Simulation summary

## adsorbed C2H4 on fluorinated monoclinic-phase HfO2(001) with a bridging F density of 7.6 nm⁻², coverage 0.95 per nm², intact
r²SCAN+rVV10 results
remark: one of several forms of this termination; the surface is metastable, as it has a lower form
closest bonding distance of adsorbate C to surface Hf: 2.90 angstrom
largest C-C bond length change upon adsorption: 0.009 angstrom
maximum adsorption-induced C–H bond length change: 0.004 angstrom